First-principles data

hexagonal La2O3, Pt_i migration, path: the lowest for long-range travel within one plane, charge +2 by PBEsol (remark: a rival form or path lies close; not checked against measurements) -> lowest principal value of the saddle's elastic dipole less the ground state's orientation average (positive if it expands the crystal) -3.4 eV, middle principal value of the saddle's elastic dipole less the ground state's orientation average (positive if it expands the crystal) -2.2 eV, highest principal value of the saddle's elastic dipole less the ground state's orientation average (positive if it expands the crystal) 11.5 eV
the reaction SiCl4* → SiCl3* + Cl* on Si-terminated CoSi2(111) precovered with 3.4 (EtCp) per nm², 1.49 nm² cell by harmonic transition-state theory on RPBE//rev-vdW-DF2 (remark: the layer has a lower arrangement that the search missed; the barrier may be too low, as DFT didn't follow the whole path; may be too fast, as any rise to the separated fragments isn't counted; the reactant is unbound in this method, so this means little) -> log10 of the forward rate constant in s⁻¹ (200 °C) -13.7, log10 of the forward rate constant in s⁻¹ (300 °C) -9.0, log10 of the forward rate constant in s⁻¹ (400 °C) -5.8
a-GeSe, reaction Ge-Ge + HF → Ge-F + H-Ge of one molecule with one Ge-Ge bond, at one 2.5 Å bond picked for a low product, with the attacked Ge bonded to 3 Se and 1 Ge, and the leaving Ge to 4 Ge at angles of 82°, 107° and 112° to the bond, in the product by r2SCAN+rVV10 (remark: a learned potential made the glass) -> Bader charge of the attacked Ge 1.36 e, Bader charge of the leaving Ge 0.33 e, Bader charge of the molecule's F -0.74 e, Bader charge of the transferred H -0.29 e
WSe2 stack of 6 layers with layer stacking AbA BcB CaC AbA CaC AbA, sites lettered from the bottom, stacking notation starts at the bottom, capitals mark anions by LDA (remark: not checked against measurements; the LDA lacks long-range dispersion) -> interlayer binding energy (per interface) 12.44 meV/Å²
gaseous Ga(tBu)2, name: bis(tert-butyl)gallium by binary-encounter-Bethe (BEB) theory on G0W0 levels//ωB97X-D3(BJ) (remark: not checked against measurements) -> total electron-impact ionization cross section at 50 eV 26.7 Å², total electron-impact ionization cross section at 70 eV 27.9 Å², total electron-impact ionization cross section at 100 eV 26.9 Å², total electron-impact ionization cross section at 200 eV 21.2 Å², total electron-impact ionization cross section at 500 eV 12.5 Å², total electron-impact ionization cross section at 1000 eV 7.65 Å²
C49-TiSi2(021), Si-terminated, with one Si at 5.4 Å depth replaced by Pd, cell axes ordered a < c < b by rev-vdW-DF2 (remark: the real surface would probably be partly covered by its own adatoms) -> height of Pd above the clean surface's top atoms -5.47 Å, displacement of Pd from the lattice site 0.17 Å, distance from Pd to the nearest Si 2.40 Å, distance from Pd to the nearest Ti 2.66 Å, Bader charge of Pd -1.06 e, largest displacement of a host atom 0.16 Å
rhombohedral BaO3Ti, vanadium atom occupying a titanium lattice site by HSE06 (remark: this method missed its lab check on levels) -> emission width at 300 K (hole capture at charge 0) 0.74 eV
the aqueous oxidation of the Si-C bond of Si(OSiH3)(OH)2-CH3 (a cluster model of a low-k organosilicate) by H2O2 with F⁻, 3 further explicit waters, etchant at 1 mol/L, its parts already together, multistep oxidation by PBE0-D3(BJ)/SMD//B3LYP-D4 (remark: this method missed its lab check; the change with temperature is unreliable) -> log10 of the Eyring rate per bond in s⁻¹ (80 °C, 1 mol/L of preassociated etchant) -9.6
P on S's site in free-standing monolayer MoS2 (2H) under 2% biaxial tension by dielectric-dependent range-separated hybrid r2SCAN -> most stable charge with Fermi level in mid gap -1 e, highest stable charge 0.00 e, lowest stable charge -1 e
TaN/o-Hf0.5Zr0.5O2/TaN stack in short circuit ((001)-oriented Pca2_1 film, Ta-terminated (111) electrodes), 8 cation planes thick, ordered alloy, rock-salt TaN strained to fit the film, abrupt single-domain model, polarization counted from cubic fluorite, with 1/2 H added for each outermost cation at its top interface, polarized toward the top interface, planes counted from the interface that the polarization points away from by r2SCAN+rVV10 (remark: not checked against measurements; an electrode reconstructed) -> mean cation Bader charge in cation plane 7 2.65 e, mean cation Bader charge in cation plane 8 2.32 e
N out-diffusion at the Ru(10-10) surface, 7 N adatoms per cell (10.1 nm⁻²), the most weakly bound one resurfacing from its preferred site at most 2.15 Å deep to its preferred surface site while the rest remain adsorbed by BEEF-vdW on rescaled rev-vdW-DF2 geometries (remark: not checked against measurements; metastable, as a structure with another adatom moved lies lower; the saddle leads to a state with another adatom moved) -> overall barrier (without zero-point energy) 0.33 eV
NH2 adsorbed on Mo(110) precovered with 1.1 PhMe per nm², slab area 1.75 × 10⁻¹⁴ cm² per cell by optB88-vdW//rev-vdW-DF2 (remark: the same calculation in rev-vdW-DF2 missed its lab check on clean surfaces) -> formation energy (against NH3(g) and H2(g)) -1.19 eV
P diffusion along the Σ5 (210)[001] symmetric tilt grain boundary in fcc Rh by r²SCAN (remark: this method missed its lab check) -> energy of the substitutional P above the most stable state of P there 0.12 eV, energy of the pair of substitutional P and a vacancy on Rh sites above the most stable state of P there 1.21 eV, energy of the P interstitial or interstitialcy above the most stable state of P there 0.00 eV
indium zinc oxide (amorphous, 1 In per 3 Zn), Zn atom (neighbours O at 1.95, 1.99 and 2.07 Å; H at 1.62 Å; nearest metal Zn at 2.74 Å; 1.62 Å from the defect) at an O vacancy with one H 3.2 Å away (charge -1; as H on metal; the missing O was bonded to 4 Zn; the metals nearest to the vacant site are Zn at 1.5 Å, Zn at 1.6 Å, Zn at 2.0 Å, Zn at 2.7 Å and Zn at 3.2 Å) by HSE06 on r2SCAN geometries (remark: such values missed their lab check; a learned potential made the glass; it may ionize in a larger cell; metals trap two of the electrons, and in HSE06 such forms are almost never as stable as charge +1; the sign means little, as η is near 1) -> quadrupole coupling C_Q of ⁶⁷Zn 12.3 MHz, field-gradient asymmetry η 0.91
clean Re(0001), reaction Ti(NMe2)4 → Ti(NMe2)3* + NMe2* (dissociative adsorption), slab model with a 1.05 nm² lateral cell by r2SCAN+rVV10 (remark: not checked against measurements) -> adsorption energy before reaction (negative if bound) -3.70 eV, reaction energy (from the separated reactants to the product) -3.14 eV, reaction energy (from the separated reactants to the product, at the best site found) -3.82 eV
cleavage of the In–N bond by H3PO4 in water for the In(OH)2(H2O)-NHIn(OH)2(H2O) cluster model of InN, 3 extra explicit H2O, [etchant] = 1 M, incoming ligand coordinates to the metal first by ωB97M-V/SMD//B3LYP-D4 (remark: this method missed its lab check; the metal has fewer neighbors than in many solids, so may react far more easily than its film; the metal may hold too few waters; ωB97M-V's barriers on metals are below measured ones; forms with a further bridge, which can be much lower, were left out) -> log10 of the Eyring rate per bond in s⁻¹ (25 °C, 1 mol/L of etchant) -0.6
Ge-I, pair made of fluorine in an interstitial position and a substitutional sulfur dopant, lowest-energy configuration for each charge state by DD-r2SCAN -> transition level above valence band (+1/-1) 0.65 eV, pressure coefficient of the transition level's height above the valence band (+1/-1) -1 meV/GPa, pressure coefficient of the transition level's depth below the conduction band (+1/-1) 50 meV/GPa
wurtzite CdSe in P63mc, Pd on Cd's site by DD-RSH-CAM -> zero phonon line (hole capture at charge -1) 1.39 eV
NTi in Fm-3m, (100) cleavage with F replacing N atoms at the fracture plane, F sheet, 2.79 per nm² or 1 per 4 primitive cells of the plane, charge-balanced cell, separation between atomic planes 2.12 Å apart, outermost atoms Ti and N on either side by r²SCAN -> traction (at a rigid opening of 0.25 Å) 27.0 GPa, traction (at a rigid opening of 0.38 Å) 29.2 GPa, traction (at a rigid opening of 0.45 Å) 28.8 GPa, traction (at a rigid opening of 0.65 Å) 24.8 GPa, traction (at a rigid opening of 0.9 Å) 17.9 GPa, traction (at a rigid opening of 1.4 Å) 7.41 GPa
TaN(001)/a-SiO2/TaN(001) stack with 4.0 extra O atoms per nm², Ta atom (bonded to 5 N at 2.18 to 2.34 Å; 1.9 Å from the defect's centre; 4.4 Å into the electrode from the electrode's other outer plane) at an N vacancy (4.4 Å into the electrode from the electrode's outer plane) in a stack by PBEsol ΔSCF on r2SCAN geometries (remark: atoms' shifts narrowly missed their lab check; one small model of the interface) -> core-level Ta 4f binding-energy shift (relative to the same atom without the defect) -0.66 eV, initial-state part of the Ta 4f shift (relative to the same atom without the defect) -0.75 eV, final-state (screening) part of the Ta 4f shift (relative to the same atom without the defect) 0.09 eV
fluorinated monoclinic HfO2(-111) surface (18.3 F/nm²), O atom (bonded to H and O) of intact adsorbed H2O2, coverage 0.76 × 10¹⁴ cm⁻² by PBEsol ΔSCF on r2SCAN+rVV10 geometries (remark: its lab check passed, but had no case like this; the surface is metastable, as it has a lower form; a bond of the surface opens; less sure, as electrons probably drifted into a level that the hole pulls down) -> core-level O 1s binding energy (from the vacuum level of the adsorbate-free surface, calibrated to one measured line) 541.37 eV, core-level O 1s binding-energy shift (relative to the substrate's own line) 3.54 eV
clean In0.5Ga0.5As(110), surface As atom (bonded to 2 Ga and In, and to Si of the adsorbate; 0.5 Å below the adsorbate-free surface's top heavy atom) beside reacted SiCl4 (split into Cl3Si (on As) and Cl (on Ga)), coverage 0.69 × 10¹⁴ cm⁻² by PBEsol ΔSCF on r2SCAN+rVV10 geometries (remark: its lab check passed, but had no case like this; the alloy is an ordered stand-in; its calibration, in a metal, may not carry over; other products may be lower) -> core-level As 3d5/2 binding energy (from the vacuum level of the adsorbate-free surface, calibrated to one measured line) 46.15 eV
a single In adatom at an A step (with a square microfacet) of Zn(0001) by PBEsol (remark: the same calculation in r2SCAN+rVV10 missed its lab check on barriers) -> hopping barrier along the step's foot 0.072 eV, barrier for descending the step by a hop, from its upper edge 0.153 eV, barrier for descending the step by exchange, from its upper edge 0.144 eV
t-KNbO3(001) (space group P4mm) between Ni-terminated NiAl(001) electrodes in short circuit, 16 cation planes thick, ending in NbO2 below and KO above, CsCl-type NiAl strained to fit the film, abrupt single-domain model, polarized toward the top interface, reached by spontaneous reversal from the opposite polarity by PBEsol on r2SCAN+rVV10 geometries (remark: the same calculation in HSE06 missed its lab check; sensitive to the k-mesh; carriers spilled into the film in r2SCAN+rVV10, so barriers and fields reflect a pinned band edge, not the interface) -> electron barrier (interface that the polarization points away from) -0.07 eV, electron barrier (interface that the polarization points toward) -0.18 eV, hole barrier (interface that the polarization points away from) 1.62 eV, hole barrier (interface that the polarization points toward) 1.73 eV
Ti interstitial in hydrogenated amorphous silicon nitride (a-SiN:H, 20 at.% H), charge state +1, averaged over cells by PBEsol on r2SCAN geometries (remark: not checked against measurements; the glass is a bond-switching model; charge or spin leaves the guest in some cells; an electronic state is unsure; a lower path may be missing) -> barrier to migrate 10 Å from its lowest site 3.45 eV
ligand exchange Ti(CH3CH(CH3)O)4 + BH3 → TiH(CH3CH(CH3)O)3 + BH2OCH(CH3)2 in the gas phase by PBE0-D3(BJ)//ωB97X-D3(BJ) (remark: not checked against measurements) -> reaction enthalpy at 298 K -8.0 kJ/mol
bixbyite In2O3, silver atom occupying an indium lattice site, In site in a shell of 6 O, mean radius 2.18 Å, charge states +1 and 0 with net moments of 1 μB and 0 μB respectively, the 0 state being metastable by DD-r2SCAN -> mass-weighted displacement ΔQ between the charge states (+1/0) 2.35 amu^½ Å, largest displacement of an atom between the charge states (+1/0) 0.27 Å
solid Fe(C5H4Cl)2 (C5H4Cl has SMILES Clc1cc[cH-]c1), crystalline molecular solid, C2/c symmetry, primitive-cell Z = 2 by rev-vdW-DF2 -> mean Fe-C bond length 2.035 Å, shortest intermolecular Cl-H contact 2.84 Å, shortest intermolecular Cl-C contact 3.53 Å, shortest intermolecular C-C contact 3.51 Å, shortest intermolecular Fe-C contact 4.39 Å
reaction HI* + O* → OH* + I* on Al/Cu-terminated η2-CuAl(001) (axes b < c < a) by harmonic transition-state theory on optB88-vdW//rev-vdW-DF2 (remark: the same calculation in rev-vdW-DF2 missed its lab check on barriers) -> log10 of the forward rate constant in s⁻¹ (200 °C, per site at unit coverages) 9.2, log10 of the forward rate constant in s⁻¹ (300 °C, per site at unit coverages) 9.8, log10 of the forward rate constant in s⁻¹ (400 °C, per site at unit coverages) 10.3, log10 of the backward rate constant in s⁻¹ (300 °C, per site at unit coverages) -3.0
indium gallium oxide (amorphous, 3 In per 1 Ga), O atom (neighbours Ga at 1.89 Å (which has 4 O), Ga at 1.97 Å (4 O), In at 2.23 Å (6 O), In at 2.43 Å (5 O); 3.97 Å from the defect) at an O vacancy (charge +2; the missing O was bonded to 2 In and 2 Ga; nearest metals Ga at 2.0 Å, Ga at 2.1 Å, In at 2.6 Å, In at 2.7 Å and In at 3.6 Å) by r2SCAN with half a core hole (remark: such values missed their lab check; a learned potential made the glass) -> shift of the onset of the O K-edge absorption (relative to the same atom without the defect) 0.22 eV, shift of the centroid of the O K-edge absorption (relative to the same atom without the defect) -0.16 eV
SiH2I2* dissociation to SiHI2* and H* on the Ni/Si-terminated NiSi(111) surface at a preadsorbed Cl coverage of 6.9 nm⁻², slab area 1.16 × 10⁻¹⁴ cm² per cell by harmonic transition-state theory on RPBE//rev-vdW-DF2 -> log10 of the reaction probability per collision from the gas (300 °C, if the layer doesn't block it) -22.1
amorphous InGaZnO4 with 6.9 OH/nm², band of the antisymmetric Si-O stretch of O bonded to Ga and Si (mixed with the Ga-O stretch of O bonded to Ga and Si; one mode per cell) at the reacting site after the step O-H* + O-SiH2(NEt2)* → (O)2SiH2* + HNEt2 (earlier: SiH2(NEt2)2 binds at O-H and loses NEt2 as HNEt2), computational cell 1.2 nm² in area by rev-vdW-DF2 (remark: one small patch, and a learned potential made the glass; the product may have lower forms) -> mean length of the stretching bonds 1.646 Å